KCa2CuO2Cl3 (Amm2) | DFT (r2SCAN) | formation energy per atom -2.27 eV/atom
LuCuSe<sub>2</sub> (P-42<sub>1</sub>m) | DFT (r2SCAN) | formation energy per atom -1.32 eV/atom
BaAlBO4 (Pna21) | DFT (r2SCAN) | formation energy per atom -3.08 eV/atom
MgVF<sub>4</sub> (Cmmm) | r2SCAN+U | formation energy per atom -3.42 eV/atom
Na<sub>2</sub>NiO<sub>2</sub> (Immm), no spin | r2SCAN+rVV10 | formation energy per atom -1.40 eV/atom
thortveitite-type cadmium pyroarsenate | r2SCANh | formation energy per atom -1.43 eV/atom
ZnAsO<sub>2</sub>F (P1) | HSE06+D3 | formation energy per atom -1.62 eV/atom
LaB<sub>4</sub>N<sub>5</sub> (P2<sub>1</sub>) | DFT (r2SCAN) | formation energy per atom -1.40 eV/atom
chromium trioxide (CrO<sub>3</sub>) (R3m) | DFT-PBE | formation energy per atom -1.07 eV/atom; vs lab value: CrO3 (Ama2): formation enthalpy -578 kJ/mol (298 K)
Cu<sub>3</sub>Co<sub>3</sub>O<sub>8</sub> (P-4m2) | DFT (r2SCAN) | formation energy per atom -1.02 eV/atom
KLi<sub>2</sub>As (Pmmn) | DFT (r2SCAN) | formation energy per atom -0.72 eV/atom
NaTiF4 (Fdd2) | r2SCAN+U | formation energy per atom -3.46 eV/atom
Th<sub>2</sub>RhAuSn<sub>2</sub> (P6<sub>3</sub>mc) | DFT (r2SCAN) | formation energy per atom -0.85 eV/atom
bismuth selenobromide (BiSeBr) (Pnma) | DFT (r2SCAN) | formation energy per atom -0.63 eV/atom
molybdenum diphosphide (MoP<sub>2</sub>) (C2/m) | DFT (r2SCAN) | formation energy per atom -0.52 eV/atom
HfIrBe (P-62m) | DFT (r2SCAN) | formation energy per atom -0.66 eV/atom
Na<sub>3</sub>Mn<sub>2</sub>Sb<sub>3</sub>O<sub>12</sub> (P2) | r2SCAN+U | formation energy per atom -1.81 eV/atom
PbCdTi<sub>2</sub>O<sub>6</sub> (R-3) | DFT (r2SCAN) | formation energy per atom -2.53 eV/atom
magnetite (ferroferric oxide) (Fd-3m) | DFT-PBE | formation energy per atom -1.26 eV/atom; vs lab value: formation enthalpy -1118.4 kJ/mol (magnetite, 298.15 K)
FrCsTe (Pnma) | r2SCAN+rVV10 | formation energy per atom -1.23 eV/atom
MgAlPSe (Pmn2<sub>1</sub>) | r2SCAN+rVV10 | formation energy per atom -1.02 eV/atom
Ti<sub>2</sub>NbAs<sub>3</sub> (P6<sub>3</sub>/mmc) | DFT (r2SCAN) | formation energy per atom -0.91 eV/atom
ordered Hf<sub>0.4</sub>Zr<sub>0.6</sub>Si (Cmcm) | DFT (r2SCAN) | formation energy per atom -0.93 eV/atom
Lu<sub>4</sub>BiO<sub>4</sub>Br (P-1) | DFT (r2SCAN) | formation energy per atom -3.05 eV/atom